First-principles data

Task: estimate the r2SCAN result for a Si vacancy with added 3 H near the interface of pseudomorphic Si0.75Ge0.25 on Si(001) (at a depth of 3.4 Å in the Si from interface 1) (remark: one site in one model; a nearby site is lower; a lower state of another sort isn't counted; not checked against measurements).
Answer: EB (positive = exothermic binding) from 3 atomic H, same charge 0 on both sides of the reaction 9.18 eV and energy gained on binding 3 isolated hydrogen atoms, Fermi level at the VBM of Si0.75Ge0.25 9.18 eV